According to r²SCAN, Zn3Hg2S4Te in Imm2 (+1.6% biaxial strain in the (001) plane) has a cell volume per atom of 23.9 Å³ per atom.